When an O atom (bonded to 3 In and 1 Zn; 3.01 Å from the defect) at an O vacancy holding two H (charge +2; as one H on metal and a hydroxyl; the missing O was bonded to 2 In, 1 Ga and 1 Zn; nearest metals Ga at 1.7 Å, Zn at 2.2 Å, In at 2.3 Å, In at 2.3 Å and In at 3.7 Å) in amorphous InGaZnO4 cooled from the melt at 270 K/ps is calculated with DFT (r2SCAN) (remark: such values missed their lab check; a learned potential made the glass), the nuclear quadrupole coupling constant C_Q of ¹⁷O is 3.68 MHz and the EFG tensor asymmetry is 0.47.